Calculated properties

rutile TiO2 supercell (16 formula units) containing 1 oxygen vacancy and 2 Al substituting for Ti, lowest arrangement found, (110) film at 0% biaxial strain, space group Fmm2, the ideal rutile cell's axes a ≤ b, single domain at 0 K and fixed strain by r²SCAN+rVV10 with PBEsol's Born charges and ε∞ (remark: this method missed its lab check; functionals disagree on whether it's polar; for one orientation of the dopants; the cell is polar, so this may be a frozen ferroelectric's response; r2SCAN+rVV10 missed a lab check of how strain shifts anatase's soft mode; undoped rutile TiO2 comes out much too soft) -> polarization induced by 1 MV/cm (normal to the film, in the softer sense) 10.03 μC/cm², energy density stored at 1 MV/cm (normal to the film, in the softer sense) 4.44 J/cm³
isolated In⁰–Sn⁰ atom pair, lowest potential curve found, separated-atom asymptote set to zero by scalar-relativistic CCSD(T) (remark: not checked against measurements; less sure, as one determinant describes the pair poorly) -> interaction energy (0.9 Å apart) 442.9 eV
H2* on Rh(211) with C5H5 preadsorbed at 2.2 nm⁻², surface cell area 1.78 nm² by optB88-vdW//rev-vdW-DF2 (remark: the same calculation in rev-vdW-DF2 missed its lab check on clean surfaces; the layer rearranges into a higher form than its reference, and a lower one may exist; it may split as it lands) -> adsorption energy (negative if bound) -0.16 eV
the reaction MoOCl4(g) + 4/3 NH3(g) → Mo(s) + 2/3 N2(g) + 1/2 O2(g) + 4 HCl(g) by r²SCAN+rVV10//rev-vdW-DF2 (remark: this method missed its lab check, putting depositions too far uphill) -> electronic reaction energy 4.50 eV, reaction free energy with each gas at 1 bar (200 °C) 2.28 eV, reaction free energy with each gas at 1 bar (300 °C) 1.91 eV, reaction free energy with each gas at 1 bar (400 °C) 1.53 eV
Ir (#225), I_i center, p(I2) = 1 bar, compound formation neglected by r²SCAN (remark: not checked against measurements; the small cell strains the interstitial, raising its energy) -> log10 of the solubility in I atoms per host atom (100 °C) -178.0, log10 of the solubility in I atoms per host atom (400 °C) -101.2, log10 of the solubility in I atoms per host atom (800 °C) -65.5
gaseous TaS, name: tantalum monosulfide by ωB97M-V//ωB97X-D3(BJ) (remark: a ground state's spin is unsure) -> electronic energy of the quartet relative to the doublet 0.40 eV
Ti_Al at the metastable Σ5 (310)[001] STGB in θ-CuAl2, site of lowest segregation energy, one solute atom per 0.91 nm² by r²SCAN -> shortest Ti-Al distance from the solute 2.72 Å, shortest Ti-Cu distance from the solute 2.85 Å, Voronoi volume of the Ti solute 17.0 Å³
shorted MIM capacitor with a wurtzite Al0.67Sc0.33N(0001) dielectric and Al(111) electrodes, 8 cation planes thick, ordered alloy with zigzag chains of the rarer cation, fcc Al strained to fit the film, abrupt single-domain model, with 1 N removed and 1 O added for each outermost cation at its top interface, polarized toward the top interface by PBEsol on r²SCAN+rVV10 geometries (remark: not checked against measurements; an electrode reconstructed; carriers spilled into the film in r2SCAN+rVV10, so barriers and fields reflect a pinned band edge, not the interface) -> out-of-plane electric field in the film (negative if it opposes the polarization) -5.6 MV/cm
added Na atom in a-TaC, geometry-optimized from the largest cavities, site average by RPBE on r²SCAN geometries (remark: the same calculation in r2SCAN missed its lab check; a learned potential made the glass; the glass settled further at some sites; single hops understate the barrier to diffusion) -> barrier of the easiest single hop 2.00 eV, solution energy at the easiest hop's saddle (against bulk Na) 2.91 eV
polar orthorhombic (Pca21) Hf0.5Zr0.5O2 with Si on 6.25% of the cation sites, (111) film at 0% biaxial strain, one quasi-random Hf15Zr15Si2O64 cell, uniform polarization reversal with oxygen crossing the cation planes, through Pbcm by r²SCAN+rVV10 (remark: this method missed its lab check; real films switch at far lower fields) -> intrinsic coercive field from the path's steepest slope (forward) 18.5 MV/cm, intrinsic coercive field from the path's steepest slope (backward) 19.6 MV/cm
O⁻ + ReO2(NH2) dissociation channel of isolated ReO3(NH2)⁻ by ωB97M-V//ωB97X-D3(BJ) (remark: not checked against measurements) -> dissociation energy at 0 K 5.65 eV
the gas-phase dissociative ionization e⁻ + RhCp2 → RhCp + Cp⁺ + 2 e⁻ by B2GP-PLYP-D3(BJ)//ωB97X-D3(BJ) (remark: not checked against measurements) -> thermochemical threshold energy at 0 K 12.32 eV
fluorosilicate glass (SiOF) with 7 atomic percent fluorine (model composition Si36F8O68), reaction Si-F + H2O → Si-OH + HF of one molecule with one Si-F bond, cleavage of one 1.58 Å bond chosen for a low-lying product, between an attacked Si bonded to 1 F and 3 O and a leaving F bonded to 1 Si by r²SCAN+rVV10 (remark: not checked against measurements; the glass is a bond-switching model) -> energy of the molecule beside the bond before it reacts (relative to the free gas and the empty glass) -0.57 eV
F⁻ attack on a VO(OH)2-OVO(OH)2 cluster representing V2O5 with V–O bond rupture in aqueous medium, 3 added explicit waters, c(etchant) = 1 mol/L, via initial addition of the new group to the metal by ωB97M-V/SMD//B3LYP-D4 (remark: this method missed its lab check; the metal has fewer neighbors than in many solids, so may react far more easily than its film; the metal may hold too few waters; ωB97M-V's barriers on metals are below measured ones; forms with a further bridge, which can be much lower, were left out) -> Gibbs energy barrier at 25 °C (largest rise from the reactants or any minimum reached first) 33.3 kJ/mol, log10 of the Eyring rate per bond in s⁻¹ (25 °C, 1 mol/L of etchant) 7.0
EI fragmentation of gaseous W(NO) to W⁺ (W(NO) + e⁻ → W⁺ + NO + 2e⁻) by r²SCAN-D4//ωB97X-D3(BJ) (remark: not checked against measurements; a ground state's spin is unsure) -> thermochemical threshold energy at 0 K 11.28 eV
amorphous In-Zn mixed oxide with a molar In-to-Zn ratio of 5:1, In atom (with a share of the trapped electrons; neighbours O at 2.12, 2.16 and 2.23 Å; nearest metal In at 2.84 Å; 2.12 Å from the defect) at an O vacancy (charge 0; the missing O was bonded to 4 In; nearest metals In at 2.1 Å, In at 2.2 Å, In at 2.6 Å, In at 2.7 Å and Zn at 3.3 Å) by r²SCAN ΔSCF (remark: not checked against measurements; a learned potential made the glass; the structure isn't a minimum in HSE06) -> core-level In 3d binding-energy shift (relative to its element's mean in the defect-free film) 0.01 eV
a-InGaZnO4 (6.9 OH/nm²), Cl atom (in ClMoO2; bonded to Mo; accepting an H bond from O) of the adsorbed product of the step O-H* + MoO2Cl2 → O-MoO2Cl* + HCl, at a coverage of 0.86/nm² by HSE06 ΔSCF on r²SCAN+rVV10 geometries (remark: not checked against measurements; one small patch, and a learned potential made the glass; the surface is metastable, as it has a lower form; the product may have lower forms) -> core-level Cl 2p3/2 binding-energy shift (relative to Cl bonded to Mo in gaseous MoO2Cl2) -2.13 eV
layered hexagonal (held flat) AlN with Zn on 25% of the cation sites and V on 12.5% of the cation sites, stress-free, one quasi-random Al30Zn12V6N48 cell by LDA (remark: not checked against measurements) -> lattice constant a 3.290 Å, lattice constant c 4.265 Å
the gas-phase dissociation SbOF3 → SbF3 + O by ωB97M-V//ωB97X-D3(BJ) (remark: not checked against measurements; unsure, as CCSD(T) disagrees) -> bond dissociation energy at 0 K 1.77 eV
amorphous In-Ga mixed oxide with a molar In-to-Ga ratio of 2:1, O atom (bonded to 2 In and 1 Ga; 3.71 Å from the defect) at an O vacancy holding one H (charge +1; as H on metal; the missing O was bonded to 3 In and 1 Ga; nearest metals In at 2.1 Å, Ga at 2.1 Å, In at 2.4 Å, In at 2.6 Å and In at 3.3 Å) by HSE06 on r²SCAN geometries (remark: such values missed their lab check; a learned potential made the glass) -> quadrupole coupling C_Q of ¹⁷O 5.38 MHz
amorphous In-Ga mixed oxide with a molar In-to-Ga ratio of 1:2, O atom (neighbours Ga at 1.95 Å (which has 5 O), In at 2.10 Å (6 O), In at 2.11 Å (6 O); 3.62 Å from the defect) at an O vacancy (charge 0; the missing O was bonded to 2 In and 1 Ga; nearest metals Ga at 1.6 Å, In at 1.9 Å, In at 2.4 Å, Ga at 3.0 Å and Ga at 3.4 Å) by HSE06 on r²SCAN geometries (remark: such values missed their lab check; a learned potential made the glass) -> quadrupole coupling C_Q of ¹⁷O 5.44 MHz, field-gradient asymmetry η 0.33
F⁻ formation via the gas-phase ion-pair process CoF + e → F⁻ + Co⁺ + e by PBE0-D3(BJ)//ωB97X-D3(BJ) (remark: not checked against measurements; a ground state's spin is unsure) -> thermochemical threshold energy at 0 K 8.93 eV
4H-SiC (#186), Mn_Si center, 4H polytype, quasi-cubic Si site, q = +1, spin moment 2 μB, defect density 1e20 cm⁻³, without phonon-carrier scattering, isotropic average by r²SCAN + T-matrix and Boltzmann transport (remark: this method missed its lab check on dopants that give free carriers; the defect's scattering is probably a little low; leaves out scattering by the defect's spin or reorientation) -> reduction of the lattice thermal conductivity at 300 K 44 %, added thermal resistivity at 300 K 1.9 m K/kW
PdCu (#221), (112) antiphase boundary, fault vector 1/2[11-1] by PBEsol on r²SCAN geometries (remark: the same calculation in r2SCAN missed its lab check) -> fault energy 200 mJ/m²
β-Si3N4 (P63/m), Mg on Si's site next to interstitial H, charge -1, C1 symmetry, local vibrational mode: the 3rd highest of 3 found about its light atoms, mostly of atoms other than the defect's H, in a phonon gap by r²SCAN (remark: its lab check passed, but had no case like this; further local modes may be missing; may lie within the host's longitudinal optical band) -> harmonic wavenumber 767 cm-1, harmonic wavenumber (¹⁵N in place of ¹⁴N at an N 1.04 Å from the defect's H) 755 cm-1
(111)-oriented CdF2 surface, reaction Cd(hfac)* + F* → Cd vacancy + CdF(hfac)(g) at a top Cd atom (originally bonded to 7 F), 1.50 nm² surface cell by r²SCAN+rVV10 (remark: not checked against measurements) -> desorption energy of the etch product 4.43 eV
rhombohedral LaAlO3 (R-3c), interstitial H next to interstitial H, in its lowest form at each charge by HSE06 (remark: rough, as the host's stress is far from linear; not checked against measurements) -> lowest principal value of the elastic dipole (positive if it expands the crystal) (charge +2, Fermi level at the valence band top) 3.8 eV, middle principal value of the elastic dipole (positive if it expands the crystal) (charge +2, Fermi level at the valence band top) 6.9 eV, highest principal value of the elastic dipole (positive if it expands the crystal) (charge +2, Fermi level at the valence band top) 19.8 eV
amorphous InGaZnO_x (In/Ga/Zn molar ratio 1/2/1), O atom (bonded to 2 Ga and 2 Zn; 3.61 Å from the defect) at interstitial H (charge -1; as H on metal; nearest metals Ga at 1.7 Å, Zn at 1.7 Å, Ga at 2.5 Å, Zn at 2.7 Å and Ga at 3.0 Å) by r²SCAN (remark: such values missed their lab check; a learned potential made the glass; usually not the lowest form at this charge; includes a lasting rearrangement of the glass; the sign means little, as η is near 1) -> quadrupole coupling C_Q of ¹⁷O 3.78 MHz, field-gradient asymmetry η 0.94
electron-attachment-induced C2H4 loss from gas-phase TiF4(C2H4) giving TiF4⁻ by ωB97M-V//ωB97X-D3(BJ) (remark: not checked against measurements) -> thermochemical threshold energy at 0 K -1.61 eV
the reaction N2H4* + F* → NH2NH* + HF* on N-terminated ε-TaN(10-11) by harmonic transition-state theory on rev-vdW-DF2 (remark: this method missed its lab check on barriers; a reactant or product has no intact minimum) -> log10 of the forward rate constant in s⁻¹ (200 °C, per site at unit coverages) -4.2, log10 of the forward rate constant in s⁻¹ (300 °C, per site at unit coverages) -0.9, log10 of the forward rate constant in s⁻¹ (400 °C, per site at unit coverages) 1.4
entrance-channel complex of the gas-phase IrCl(CO)3 + Al(CH3)3 → Ir(CH3)(CO)3 + Al(CH3)2Cl exchange reaction, multiplicity: singlet by PBE0-D3(BJ)//ωB97X-D3(BJ) (remark: not checked against measurements) -> enthalpy at 298 K relative to the separated reactants -51.7 kJ/mol
ZrHfO4 (#7), H_i-Y_Hf complex, polar orthorhombic phase, Hf and Zr in alternate (001) planes, charge 0, C1 symmetry, atom: the defect's H, with 1 O, 1 Zr and 1 Hf as neighbours by r²SCAN -> single-atom (Einstein) wavenumber (stiffest axis, with all other atoms held) 3486 cm-1, single-atom (Einstein) wavenumber (middle axis, with all other atoms held) 929 cm-1, single-atom (Einstein) wavenumber (softest axis, with all other atoms held) 716 cm-1